Simulation summary

1. Pt3Au [Cmmm], Ag substituting for Pt (next to 2 Au and 10 Pt), 16.7% Ag: PBEsol density of states within about 0.4 eV of the Fermi level 0.845 states/eV per atom
2. Ti4CrMoN6 [C2/m]: PBE density of states within about 0.4 eV of the Fermi level 0.445 states/eV per atom, spin polarisation near the Fermi level 1.74 %, largest spin moment on one atom 2.119 μB
3. Pd3Mg3Sn2 [Pmm2], Al substituting for Sn (Al_Sn) (site 2 of 2), 12.5% Al: PBE density of states within about 0.4 eV of the Fermi level 0.305 states/eV per atom
4. Sc2PCl3 [P4/mmm], Pb substituting for Sc (Pb_Sc), 1 in 8: PBE (remark: doubtful) density of states within about 0.4 eV of the Fermi level 0.336 states/eV per atom
5. HfZr3C4 [Pm-3m], V substituting for Zr, 1 in 12: PBE density of states within about 0.4 eV of the Fermi level 0.196 states/eV per atom
6. WSiC2 [P3m1], B substituting for Si (B_Si) (site 2 of 2), 1 in 8: PBE density of states within about 0.4 eV of the Fermi level 0.354 states/eV per atom
7. LaPt2GeSi [P4/nmm], Ir substituting for Pt (Ir_Pt) (4-fold site), 25% Ir: PW91 density of states within about 0.4 eV of the Fermi level 0.497 states/eV per atom
8. MoSiC2 [P3m1], Nb substituting for Mo, 11.1% Nb: r2SCAN density of states within about 0.4 eV of the Fermi level 0.298 states/eV per atom
9. Nb2MoSi6 [C222], Ta substituting for Nb, 25% Ta: rSCAN density of states within about 0.4 eV of the Fermi level 0.283 states/eV per atom
10. IrCoSi4 [R-3m]: r2SCAN+rVV10 density of states within about 0.4 eV of the Fermi level 0.309 states/eV per atom
11. HfTiSi2 [P21/m]: revPBE density of states within about 0.4 eV of the Fermi level 0.367 states/eV per atom
12. TaNb3Al12 [Pmmm]: PBE density of states within about 0.4 eV of the Fermi level 0.165 states/eV per atom